Calculated properties

| Compound | Space group | System | Method | Density of states within about 0.2 eV of the Fermi level [states/eV per atom] |
|---|---|---|---|---|
| Sc2CuSe(110) surface | Cmcm | 10.8 Å thick film | DFT-PBEsol | 0.838 |
| L12 TiPt3(311) surface | Pm-3m | 7.1 Å thick film | DFT-HSE06 | 0.485 |
| Sc3Pt2Ga3 | P-62m | - | mTASK | 0.464 |
| Ti2NbSb(110) surface | P4/mmm | 4.9 Å thick film | r2SCAN+SOC | 1.041 |